Simulation summary

the learned potential PET-MAD, at its own relaxed structure and not DFT's predicts that Ca<sub>10</sub>O<sub>12</sub>Zr in No. 10 has a volume in a learned potential, at its own relaxed structure of 14.20 Å³ per atom, a formation energy in a learned potential, at its own relaxed structures of -3.177 eV per atom and an energy above rivals in a learned potential, at its own relaxed structures of 125 meV per atom.

the learned potential PET-MAD, at its own relaxed structure and not DFT's predicts that CaSb<sub>2</sub>Te<sub>4</sub> in No. 6 has a volume in a learned potential, at its own relaxed structure of 34.71 Å³ per atom, a formation energy in a learned potential, at its own relaxed structures of -0.560 eV per atom and an energy above rivals in a learned potential, at its own relaxed structures of 106 meV per atom.